insertion RuF5(g) + SiCl2(g) → Ru(SiCl2F)F4(g) by ωB97X-D3(BJ) → reacting Ru-F bond length in reactant 1 1.83 Å, Mayer bond index for the Ru-F bond that reacts in the first reactant 0.89, Hirshfeld partial charge on the Ru atom of the first reactant 1.02 e